Simulation summary

Compound, Case, Functional, Remark, Adsorption energy before reaction (negative if bound) [eV]
clean silicon (001) surface with a 2×1 reconstruction, "reaction SnH4(g) → SnH3* + H* (dissociative adsorption) at the two atoms of one dimer (bare Si and bare Si), A = 2.36 nm² per surface cell", rev-vdW-DF2//r²SCAN+rVV10, not checked against measurements, -0.67